Simulation summary

## Al5P4As [I-4], -2.4% uniaxial strain along [001]
PET-MAD-S 1.6 (machine-learned potential) results
volume: 20.8 Å³/atom

## AlMoTi2C2 [No. 186]
r2SCAN meta-GGA results
volume: 12.4 Å³/atom

## Nb4TaN5 [No. 166], at 3 GPa
DFT (PBE) results
volume: 10.7 Å³/atom

## SnTiCaSrO6 [No. 47], at 5 GPa
DFT (PBEsol) results
volume: 12.1 Å³/atom